Formula & Space group & System & Method & Result \\
\hline
Ti5Si3 & P63/mcm & Cl migration by the interstitial mechanism, at the highest saddle for diffusion along [001], Cl next to 3 Ti & r²SCAN & vibrational energy ħω of Cl in the fixed host (lower of two modes across the path) 49 meV; vibrational energy ħω of Cl in the fixed host (higher of two modes across the path) 49 meV \\
dipalladium silicide & P6̄2m, no. 189 & Cl at an interstitial site (Clᵢ), ground-state configuration, 9 Pd and 2 Si around Cl, matrix Si forced out of lattice positions & r²SCAN & vibrational energy ħω of Cl in the fixed host (lowest of three modes) 15 meV; vibrational energy ħω of Cl in the fixed host (middle of three modes) 27 meV; vibrational energy ħω of Cl in the fixed host (highest of three modes) 27 meV \\
ditantalum carbide & P3̄m1, no. 164 & diffusion of interstitial Cl, minimum-energy state with Cl replacing and expelling an C atom, at the highest saddle for diffusion within the (001) plane, 4 Ta and 1 C around Cl & r²SCAN & vibrational energy ħω of Cl in the fixed host (lower of two modes across the path) 69 meV; vibrational energy ħω of Cl in the fixed host (higher of two modes across the path) 74 meV \\
vanadium aluminium carbide & P6₃/mmc, no. 194 & Cl at an interstitial site (Clᵢ), energetically preferred site, Cl with 3 Al and 2 V neighbors & r²SCAN & vibrational energy ħω of Cl in the fixed host (lowest of three modes) 37 meV; vibrational energy ħω of Cl in the fixed host (middle of three modes) 37 meV; vibrational energy ħω of Cl in the fixed host (highest of three modes) 50 meV \\